DFT results

PBEsol on rescaled r2SCAN geometries run on tetragonal titanium trialuminide in I4/mmm, tetragonal, substrate-free layer, 0.23 nm thick, parallel to the (112) plane, D022 structure, 1 atomic layer (remark: not checked against measurements) finished: per-atom excess energy E_exc vs. bulk (0 K) = 1.444 eV atom⁻¹, surface excess energy based on nominal area at 0 K = 1.70 J/m2